Simulation summary

[DFT (r2SCAN)] Cr4PaC4 (space group #87): shear modulus G = 123 GPa, modulus of elasticity = 305 GPa
[DFT (r2SCAN)] Bi7La8IO32 (space group #1): formation energy = -2.10 eV/atom